{"formula": "amorphous In-Ga-Zn oxide (In:Ga:Zn = 1:4:1)", "case": "O atom (bonded to 2 Ga and 1 Zn at 1.84 to 1.96 Å), defect-free, quenched sample 3", "xc": "r2SCAN with semicore states", "remark": "such values missed their lab check; a learned potential made the glass", "C_Q (e²qQ/h) of ¹⁷O [MHz]": 5.52}
{"formula": "a-In–Ga–Zn–O with cation ratio In:Ga:Zn = 2:1:2", "case": "O atom (bonded to 3 In and 1 Zn at 1.97 to 2.23 Å), quenched sample no. 6, free of defects", "xc": "LAK on r2SCAN geometries", "remark": "such values missed their lab check; a learned potential made the glass; the sign means little, as η is near 1", "C_Q (e²qQ/h) of ¹⁷O [MHz]": -1.74}
{"formula": "a-In–Ga–Zn–O with cation ratio In:Ga:Zn = 2:1:3", "case": "O atom (bonded to 2 In and 1 Zn; to 3 In and 1 Zn without the defect; 3.31 Å from the defect) at an O vacancy holding one H (charge -1; as H on metal; the missing O was bonded to 2 In and 2 Zn; nearest metals Zn at 1.7 Å, In at 1.8 Å, Zn at 2.0 Å, In at 2.4 Å and In at 3.5 Å)", "xc": "LAK on r2SCAN geometries", "remark": "such values missed their lab check; a learned potential made the glass; it may ionize in a larger cell; metals trap two of the electrons, and in HSE06 such forms are almost never as stable as charge +1", "C_Q (e²qQ/h) of ¹⁷O [MHz]": 5.17}
{"formula": "amorphous In-Ga oxide (In:Ga = 1:5)", "case": "O atom (bonded to 3 Ga; 3.62 Å from the defect) at interstitial H (charge -1; as H on metal; nearest metals Ga at 1.6 Å, Ga at 2.3 Å, Ga at 2.4 Å, Ga at 2.9 Å and In at 3.2 Å)", "xc": "LAK on r2SCAN geometries", "remark": "such values missed their lab check; a learned potential made the glass; usually not the lowest form at this charge", "C_Q (e²qQ/h) of ¹⁷O [MHz]": 4.61}
{"formula": "amorphous In-Ga-O with In:Ga = 2:1", "case": "O atom (bonded to 3 In and 1 Ga at 2.01 to 2.26 Å), quenched sample no. 8, free of defects", "xc": "LAK on r2SCAN geometries", "remark": "such values missed their lab check; a learned potential made the glass", "C_Q (e²qQ/h) of ¹⁷O [MHz]": -2.29}
{"formula": "a-In–Ga–Zn–O with cation ratio In:Ga:Zn = 1:3:2", "case": "O atom (bonded to 1 In, 1 Ga and 1 Zn at 1.92 to 2.05 Å), quenched sample no. 8, free of defects", "xc": "LAK on r2SCAN geometries", "remark": "such values missed their lab check; a learned potential made the glass", "C_Q (e²qQ/h) of ¹⁷O [MHz]": 3.32}
{"formula": "a-In–Ga–Zn–O with cation ratio In:Ga:Zn = 5:1:3", "case": "O atom (bonded to 3 In and 1 Zn at 1.94 to 2.57 Å), quenched sample no. 5, free of defects", "xc": "LAK on r2SCAN geometries", "remark": "such values missed their lab check; a learned potential made the glass; the sign means little, as η is near 1", "C_Q (e²qQ/h) of ¹⁷O [MHz]": -1.97}
{"formula": "amorphous In-Ga oxide (In:Ga = 3:1)", "case": "O atom (bonded to 2 In and 1 Ga at 1.82 to 2.08 Å), defect-free, quenched sample 7", "xc": "LAK on r2SCAN geometries", "remark": "such values missed their lab check; a learned potential made the glass", "C_Q (e²qQ/h) of ¹⁷O [MHz]": 5.16}
{"formula": "amorphous In-Ga-Zn oxide (In:Ga:Zn = 10:1:1)", "case": "O atom (bonded to 4 In; 2.90 Å from the defect) at an O vacancy (charge 0; the missing O was bonded to 3 In and 1 Ga; nearest metals Ga at 1.7 Å, In at 1.9 Å, In at 2.4 Å, In at 2.9 Å and In at 3.5 Å)", "xc": "HSE06 on r2SCAN geometries", "remark": "such values missed their lab check; a learned potential made the glass", "C_Q (e²qQ/h) of ¹⁷O [MHz]": 2.32}
{"formula": "amorphous In-Ga-O with In:Ga = 1:1", "case": "O atom (bonded to 4 In; 2.37 Å from the defect) at an O vacancy holding one H (charge +1; as H on metal; the missing O was bonded to 3 In and 1 Ga; nearest metals In at 2.5 Å, In at 2.5 Å, In at 2.7 Å, Ga at 2.7 Å and In at 3.0 Å)", "xc": "r2SCAN", "remark": "such values missed their lab check; a learned potential made the glass; includes a lasting rearrangement of the glass", "C_Q (e²qQ/h) of ¹⁷O [MHz]": -2.47, "asymmetry η_Q of the quadrupole coupling tensor": 0.41}
{"formula": "amorphous Ga-Zn oxide (Ga:Zn = 2:1)", "case": "O atom (bonded to 3 Ga; 2.96 Å from the defect) at interstitial H (charge +1; as a hydroxyl; nearest metals Zn at 2.4 Å, Ga at 2.4 Å, Ga at 2.6 Å, Zn at 2.6 Å and Ga at 2.8 Å)", "xc": "r2SCAN", "remark": "such values missed their lab check; a learned potential made the glass; includes a lasting rearrangement of the glass; the sign means little, as η is near 1", "C_Q (e²qQ/h) of ¹⁷O [MHz]": 5.45, "asymmetry η_Q of the quadrupole coupling tensor": 0.94}
{"formula": "amorphous In-Ga-O with In:Ga = 1:2", "case": "O atom (bonded to 1 In and 2 Ga at 1.83 to 2.03 Å), quenched sample no. 4, free of defects", "xc": "LAK on r2SCAN geometries", "remark": "such values missed their lab check; a learned potential made the glass", "C_Q (e²qQ/h) of ¹⁷O [MHz]": 4.92}
{"formula": "amorphous In-Zn-O with In:Zn = 5:1", "case": "O atom (bonded to 2 In and 2 Zn; 2.96 Å from the defect) at interstitial H (charge -1; as a hydroxyl; nearest metals Zn at 2.3 Å, Zn at 2.6 Å, In at 2.7 Å, In at 2.7 Å and In at 3.0 Å)", "xc": "HSE06 on r2SCAN geometries", "remark": "such values missed their lab check; a learned potential made the glass; it may ionize in a larger cell; metals trap two of the electrons, and in HSE06 such forms are almost never as stable as charge +1; includes a lasting rearrangement of the glass", "C_Q (e²qQ/h) of ¹⁷O [MHz]": -1.69}
{"formula": "amorphous In-Zn-O with In:Zn = 1:1", "case": "O atom (bonded to 3 In; 2.93 Å from the defect) at interstitial H (charge +1; as a hydroxyl; nearest metals Zn at 2.5 Å, In at 2.6 Å, In at 2.6 Å, In at 2.7 Å and In at 3.1 Å)", "xc": "HSE06 on r2SCAN geometries", "remark": "such values missed their lab check; a learned potential made the glass; includes a lasting rearrangement of the glass", "C_Q (e²qQ/h) of ¹⁷O [MHz]": 5.88}
{"formula": "a-In–Ga–Zn–O with cation ratio In:Ga:Zn = 3:2:1", "case": "O atom (bonded to 2 In, 1 Ga and 1 Zn at 2.01 to 2.11 Å), quenched sample no. 7, free of defects", "xc": "r2SCAN with semicore states", "remark": "such values missed their lab check; a learned potential made the glass", "C_Q (e²qQ/h) of ¹⁷O [MHz]": 2.45}
{"formula": "a-In–Ga–Zn–O with cation ratio In:Ga:Zn = 5:1:6", "case": "O atom (bonded to 1 In and 3 Zn; to 1 In and 2 Zn without the defect; 2.89 Å from the defect) at an O vacancy (charge +2; the missing O was bonded to 2 In and 2 Zn; nearest metals Zn at 2.1 Å, In at 2.2 Å, In at 2.3 Å, Zn at 2.4 Å and Zn at 3.2 Å)", "xc": "r2SCAN", "remark": "such values missed their lab check; a learned potential made the glass", "C_Q (e²qQ/h) of ¹⁷O [MHz]": -2.86, "asymmetry η_Q of the quadrupole coupling tensor": 0.56}
{"formula": "amorphous In2O3", "case": "O atom (neighbours In at 2.10 Å (which has 5 O), In at 2.18 Å (5 O), In at 2.19 Å (3 O), In at 2.29 Å (5 O); 2.51 Å from the defect) at an O vacancy holding two H (charge 0; as two H on metals; the missing O was bonded to 4 In; nearest metals In at 2.1 Å, In at 2.2 Å, In at 2.4 Å, In at 2.9 Å and In at 3.9 Å)", "xc": "r2SCAN", "remark": "such values missed their lab check; a learned potential made the glass", "C_Q (e²qQ/h) of ¹⁷O [MHz]": 1.61, "asymmetry η_Q of the quadrupole coupling tensor": 0.66}
{"formula": "a-In–Ga–Zn–O with cation ratio In:Ga:Zn = 2:3:1", "case": "O atom (bonded to 2 In and 1 Ga; 3.81 Å from the defect) at an O vacancy holding one H (charge -1; as H on metal; the missing O was bonded to 1 In and 2 Ga; nearest metals Ga at 1.7 Å, In at 1.8 Å, Ga at 2.1 Å, Ga at 3.0 Å and Ga at 3.5 Å)", "xc": "HSE06 on r2SCAN geometries", "remark": "such values missed their lab check; a learned potential made the glass; the structure isn't a minimum in HSE06; metals trap two of the electrons, and in HSE06 such forms are almost never as stable as charge +1; includes a lasting rearrangement of the glass", "C_Q (e²qQ/h) of ¹⁷O [MHz]": 5.18}
{"formula": "amorphous InGaZnO4 (cooled at 270 K/ps)", "case": "O atom (bonded to 1 In, 2 Ga and 1 Zn; 3.34 Å from the defect) at an O vacancy with one H 2.7 Å away (charge -1; as H on metal; the missing O was bonded to 1 In, 1 Ga and 1 Zn; the metals nearest to the vacant site are In at 1.3 Å, Ga at 1.6 Å, Zn at 2.7 Å, In at 3.1 Å and Ga at 3.4 Å)", "xc": "r2SCAN", "remark": "such values missed their lab check; a learned potential made the glass; metals trap two of the electrons, and in HSE06 such forms are almost never as stable as charge +1", "C_Q (e²qQ/h) of ¹⁷O [MHz]": -1.58, "asymmetry η_Q of the quadrupole coupling tensor": 0.69}
{"formula": "amorphous Ga-Zn-O with Ga:Zn = 1:1", "case": "O atom (bonded to 1 Ga and 2 Zn; 3.87 Å from the defect) at an O vacancy holding one H (charge -1; as H on metal; the missing O was bonded to 2 Ga and 1 Zn; nearest metals Ga at 1.4 Å, Ga at 2.0 Å, Zn at 2.0 Å, Ga at 3.3 Å and Ga at 3.5 Å)", "xc": "HSE06 on r2SCAN geometries", "remark": "such values missed their lab check; a learned potential made the glass; metals trap two of the electrons; includes a lasting rearrangement of the glass", "C_Q (e²qQ/h) of ¹⁷O [MHz]": 4.77}
{"formula": "amorphous In-Zn oxide (In:Zn = 1:3)", "case": "O atom (bonded to 1 In and 3 Zn; 3.49 Å from the defect) at an O vacancy (charge 0; the missing O was bonded to 2 In and 1 Zn; nearest metals In at 2.0 Å, In at 2.1 Å, Zn at 2.6 Å, Zn at 2.8 Å and Zn at 3.4 Å)", "xc": "r2SCAN", "remark": "such values missed their lab check; a learned potential made the glass; it may ionize in a larger cell; the sign means little, as η is near 1", "C_Q (e²qQ/h) of ¹⁷O [MHz]": 2.30, "asymmetry η_Q of the quadrupole coupling tensor": 1}
{"formula": "a-In–Ga–Zn–O with cation ratio In:Ga:Zn = 1:1:4", "case": "O atom (bonded to 1 In, 2 Ga and 1 Zn; 2.58 Å from the defect) at interstitial H (charge +1; as a hydroxyl; nearest metals Zn at 2.4 Å, Ga at 2.4 Å, Zn at 2.6 Å, In at 2.7 Å and Ga at 2.8 Å)", "xc": "r2SCAN", "remark": "such values missed their lab check; a learned potential made the glass; includes a lasting rearrangement of the glass", "C_Q (e²qQ/h) of ¹⁷O [MHz]": -2.28, "asymmetry η_Q of the quadrupole coupling tensor": 0.74}
{"formula": "a-In–Ga–Zn–O with cation ratio In:Ga:Zn = 3:1:1", "case": "O atom (bonded to 1 In, 1 Ga and 2 Zn at 1.87 to 2.27 Å), quenched sample no. 5, free of defects", "xc": "r2SCAN with semicore states", "remark": "such values missed their lab check; a learned potential made the glass", "C_Q (e²qQ/h) of ¹⁷O [MHz]": 2.48}
{"formula": "Ga2O3 in the amorphous phase", "case": "O atom (neighbours Ga at 1.77 Å (which has 4 O), Ga at 1.78 Å (4 O); 1.89 Å from the defect) at an O vacancy (charge +2; the missing O was bonded to 3 Ga; nearest metals Ga at 2.4 Å, Ga at 2.7 Å, Ga at 2.8 Å, Ga at 3.0 Å and Ga at 3.0 Å)", "xc": "HSE06 on r2SCAN geometries", "remark": "such values missed their lab check; a learned potential made the glass", "C_Q (e²qQ/h) of ¹⁷O [MHz]": -5.98, "asymmetry η_Q of the quadrupole coupling tensor": 0.47}
{"formula": "amorphous In-Ga-Zn oxide (In:Ga:Zn = 4:1:1)", "case": "O atom (bonded to 4 In at 2.11 to 2.50 Å), defect-free, quenched sample 6", "xc": "r2SCAN with semicore states", "remark": "such values missed their lab check; a learned potential made the glass", "C_Q (e²qQ/h) of ¹⁷O [MHz]": 1.86}
{"formula": "amorphous In-Zn-O with In:Zn = 2:1", "case": "O atom (bonded to 3 In and 1 Zn; 3.89 Å from the defect) at interstitial H (charge -1; as a hydroxyl; nearest metals Zn at 2.4 Å, In at 2.5 Å, Zn at 2.8 Å, Zn at 2.8 Å and Zn at 2.9 Å)", "xc": "r2SCAN", "remark": "such values missed their lab check; a learned potential made the glass; it may ionize in a larger cell; metals trap two of the electrons, and in HSE06 such forms are almost never as stable as charge +1; includes a lasting rearrangement of the glass; the sign means little, as η is near 1", "C_Q (e²qQ/h) of ¹⁷O [MHz]": 1.93, "asymmetry η_Q of the quadrupole coupling tensor": 0.90}
{"formula": "amorphous In-Zn-O with In:Zn = 1:5", "case": "O atom (bonded to 1 In and 3 Zn; 3.14 Å from the defect) at an O vacancy holding two H (charge 0; as two H on metals; the missing O was bonded to 4 Zn; nearest metals Zn at 1.9 Å, Zn at 1.9 Å, Zn at 2.3 Å, Zn at 2.4 Å and Zn at 3.1 Å)", "xc": "HSE06 on r2SCAN geometries", "remark": "such values missed their lab check; a learned potential made the glass", "C_Q (e²qQ/h) of ¹⁷O [MHz]": 2.21}
{"formula": "amorphous Ga-Zn oxide (Ga:Zn = 1:5)", "case": "O atom (bonded to 1 Ga and 2 Zn; 3.54 Å from the defect) at interstitial H (charge -1; as a hydroxyl; nearest metals Zn at 2.5 Å, Zn at 2.5 Å, Zn at 2.6 Å, Zn at 2.6 Å and Zn at 2.9 Å)", "xc": "LAK on r2SCAN geometries", "remark": "such values missed their lab check; a learned potential made the glass; it may ionize in a larger cell; metals trap two of the electrons, and in HSE06 such forms are almost never as stable as charge +1; includes a lasting rearrangement of the glass", "C_Q (e²qQ/h) of ¹⁷O [MHz]": 5.03}
{"formula": "a-In–Ga–Zn–O with cation ratio In:Ga:Zn = 1:3:6", "case": "O atom (bonded to 2 Ga and 2 Zn; to 2 Ga and 1 Zn without the defect; 3.19 Å from the defect) at interstitial H (charge +1; as a hydroxyl; nearest metals Ga at 2.4 Å, Ga at 2.5 Å, Zn at 2.6 Å, Zn at 2.7 Å and Ga at 2.9 Å)", "xc": "r2SCAN", "remark": "such values missed their lab check; a learned potential made the glass", "C_Q (e²qQ/h) of ¹⁷O [MHz]": -3.20, "asymmetry η_Q of the quadrupole coupling tensor": 0.76}
{"formula": "a-In–Ga–Zn–O with cation ratio In:Ga:Zn = 2:1:1", "case": "O atom (of a hydroxyl; neighbours Ga at 1.88 Å (which has 4 O), Ga at 1.92 Å (5 O); H at 0.981 Å; 0.98 Å from the defect) at interstitial H (charge +1; as a hydroxyl; nearest metals Ga at 2.4 Å, Ga at 2.6 Å, Ga at 2.8 Å, In at 3.1 Å and Zn at 3.1 Å)", "xc": "HSE06 on r2SCAN geometries", "remark": "such values missed their lab check; a learned potential made the glass; the sign means little, as η is near 1", "C_Q (e²qQ/h) of ¹⁷O [MHz]": 7.54, "asymmetry η_Q of the quadrupole coupling tensor": 0.81}
{"formula": "amorphous Ga-Zn oxide (Ga:Zn = 5:1)", "case": "O atom (bonded to 3 Ga at 1.85 to 1.89 Å) (the lower in coupling of 2 such), defect-free, quenched sample 7", "xc": "r2SCAN with semicore states", "remark": "such values missed their lab check; a learned potential made the glass", "C_Q (e²qQ/h) of ¹⁷O [MHz]": 5.02}
{"formula": "amorphous Ga-Zn-O with Ga:Zn = 1:2", "case": "O atom (bonded to 2 Ga and 1 Zn; 3.78 Å from the defect) at interstitial H (charge +1; as a hydroxyl; nearest metals Zn at 2.3 Å, Zn at 2.4 Å, Ga at 2.5 Å, Zn at 2.8 Å and Zn at 3.0 Å)", "xc": "r2SCAN", "remark": "such values missed their lab check; a learned potential made the glass", "C_Q (e²qQ/h) of ¹⁷O [MHz]": 4.50, "asymmetry η_Q of the quadrupole coupling tensor": 0.32}